DFT results

Formula	Case	Functional	Remark	Result
reaction Ru(Me-amd)(CO)* → Ru(CO)* + Me-amd* on Ru(0001)	Me-amd: N,N'-dimethylacetamidinate	rev-vdW-DF2	this method missed its lab check	activation barrier from the adsorbed reactant 0.49 eV
loss of one H atom from adsorbed BH₂OH to the Mo(110) surface, leaving BHOH* and H*	-	RPBE//rev-vdW-DF2	-	activation barrier from the adsorbed reactant 0.16 eV; energy of the transition state relative to the gas-phase reactant -1.31 eV